Simulation summary

* ScPd2Al2 (C2/m): DFT-r2SCAN 3d-projected local density of states at the Fermi level per eV per scandium atom 0.59, 4d-projected local density of states at the Fermi level per eV per palladium atom 0.16, 3p-projected local density of states at the Fermi level per eV per aluminum atom 0.31
* Mn$_3$Te$_8$ (R-3): r2SCAN+rVV10 ρλ product along the least favorable axis 41.8 ×10⁻¹⁶ Ω m², spin polarisation of the current 100 %
* brownmillerite Sr$_2$MnGaO$_5$: r2SCAN+U shifted to the HSE06 gap direct-transition absorption onset at α = 1 × 10⁴ cm⁻¹ 3.19 eV, calculated excess of the optical onset over the energy gap 0.31 eV, direct-transition absorption onset at α = 10 × 10⁴ cm⁻¹ 3.84 eV, absorption coefficient at 589 nm from direct transitions 0.00 per μm, ideal solar cell efficiency η (thickness L = 0.5 μm, direct absorption) 2.6 %
* ThRuAsN (P4/nmm): DFT-r2SCAN ε$_2$^inter(3 eV) 10, ε$_2$^inter(5 eV) 11
* Fr$_2$AgFeF$_6$ (Fm-3m): r2SCAN+U ΔE$_{hull}$ 0.0 meV atom⁻¹, ρ$_{calc}$ 6.71 g/cm3, DFT+SOC formation energy -2.546 eV atom⁻¹
* C$_6$H$_4$N$_{10}$S$_2$Zn (C2/c): r2SCAN+rVV10 ΔE$_f$ 0.2 eV atom⁻¹
* TiNiPd2 (P4/mmm): DFT-r2SCAN intensity reflection coefficient at 450 nm 66 %, intensity reflection coefficient at 550 nm 68 %, intensity reflection coefficient at 633 nm 65 %, intensity reflection coefficient at 650 nm 65 %
* SrCaPd$_2$As$_2$ (P-3m1): DFT-r2SCAN cell volume per atom 23 Å^3/atom